DFT results

HSE06 ΔSCF on r2SCAN+rVV10 geometries run on hydroxylated monoclinic ZrO2(-111), with 4.5 bridging OH per nm², surface Zr atom (bonded to 7 O and H; 1.2 Å below the adsorbate-free surface's top heavy atom) beside intact adsorbed SiH2(NEt2)2, coverage 0.75 per nm² (remark: its lab check passed, but had no case like this; a bond of the surface opens; less sure for a transition metal in a compound) finished: ΔBE(Zr 3d5/2) vs. the substrate peak = 0.25 eV